Simulation summary

When NbO2 (niobium dioxide) (I4_1/amd) is calculated with r2SCAN+rVV10, the net moment is 0.0 μB per atom. When TlAl2As3 (Cc) is calculated with r2SCAN+rVV10, the net moment is 0.0 μB per atom.